α-cristobalite SiO2(101) with 4.9 single silanols per nm², band of the antisymmetric C-H stretch of CH3 bonded to N (the higher in wavenumber of 2 such; 3 modes per cell) at the reacting site before the step O-Hf(C5H5)(NMe2)2* → O-HfH(C5H5)(NMe2)* + MeN=CH2 (earlier: HfCp(NMe2)3 binds at O-H and loses NMe2 as HNMe2), 1.6 nm² cell; r2SCAN+rVV10; mean length of the stretching bonds 1.092 Å; Cartesian force constant between the bond's two atoms (along the bond) 29.9 eV/Å²
NH2/H-terminated Si(100)-(2×1) (one of each per dimer, all NH2 on the same side of the dimer row), band of the symmetric Mo-O stretch of O bonded to Mo (one mode per cell) at the reacting site after the step N-H* + MoO2Cl2 → N-MoO2Cl* + HCl, in-plane cell area of 1.2 nm²; r2SCAN+rVV10 (remark: the product may have lower forms); mean length of the stretching bonds 1.693 Å; Cartesian force constant between the bond's two atoms (along the bond) 48.2 eV/Å²
β-Si3N4(0001) with 6.0 NH2 and 6.0 NH per nm², band of the N-H stretch of weakly hydrogen-bonded NH bonded to two Si (one mode per cell) at the reacting site after the step N-H* + SiH3(NiPr2) → N-SiH3* + HNiPr2, 1.5 nm² cell; rev-vdW-DF2 (remark: the product may have lower forms); mean length of the stretching bonds 1.028 Å
Ge(100)-(2×1), with one OH and one H on each dimer, and every OH on the same side of the row, band of the Ge-H stretch of GeH bonded to three Ge (one mode per cell) at the reacting site before the step O-H* + Hf(NMe2)4 → O-Hf(NMe2)3* + HNMe2, 1.3 nm² cell; rev-vdW-DF2; mean length of the stretching bonds 1.555 Å
hydroxylated monoclinic HfO2(001), with 7.6 bridging OH per nm², band of the antisymmetric C-H stretch of CH3 bonded to Si (6 modes per cell) at the reacting site after the step O-H* + SiMe3(NMe2) → O-SiMe3* + HNMe2, 1.1 nm² cell; GGA-PBEsol (remark: the product may have lower forms); mean length of the stretching bonds 1.104 Å
(0001)-oriented α-Al2O3 with a hydroxylated surface (15.3 bridging OH sites/nm²), band of the Mo-O stretch of O bonded to Mo (one mode per cell) at the reacting site after the step O-H* + MoOCl4 → O-MoOCl3* + HCl, in-plane cell area of 1.4 nm²; r2SCAN+rVV10 (remark: the product may have lower forms); mean length of the stretching bonds 1.666 Å; Cartesian force constant between the bond's two atoms (along the bond) 49.4 eV/Å²
Si0.5Ge0.5(100)-(2×1), with one H on each dimer atom, band of the Si-H stretch of SiH bonded to two Ge and Si (mixed with the Si-H stretch of SiH bonded to three Ge; 2 modes per cell) at the reacting site before the step Si-H* + Hf(NMe2)4 → Si-Hf(NMe2)3* + HNMe2, 1.2 nm² cell; GGA-PBEsol (remark: one random arrangement of the alloy); mean length of the stretching bonds 1.507 Å
hydroxylated rutile SnO2(110), with 4.7 terminal OH and 4.7 bridging OH per nm², band of the Sn-O stretch of OH bonded to Sn (mixed with the torsion of OH bonded to Sn; 6 modes per cell), in-plane cell area of 1.3 nm²; r2SCAN+rVV10; mean length of the stretching bonds 2.032 Å; Cartesian force constant between the bond's two atoms (along the bond) 12.3 eV/Å²; share of the named motion in the band 75 %